{"formula": "TiNbSi2", "sg": "Pmc2_1", "xc": "DFT (r2SCAN)", "lattice parameter along the a axis [Å]": 3.686, "b [Å]": 5.020, "cell length c [Å]": 6.501, "calculated density [g/cm^3]": 5.437, "average nearest-neighbor distance ⟨dNN⟩ [Å]": 2.485}
{"formula": "Ca4N2ClI", "sg": "R-3m", "case": "-1.2% biaxial strain in the (11-20) plane", "xc": "hybrid DFT (HSE06)", "lattice parameter along the a axis [Å]": 3.701, "cell length c [Å]": 41.17, "calculated density [g/cm^3]": 3.546, "average nearest-neighbor distance ⟨dNN⟩ [Å]": 2.599, "shortest Cl–neighbor distance in the first coordination shell [Å]": 2.943, "first-shell Cl bond distance (max.) [Å]": 2.961}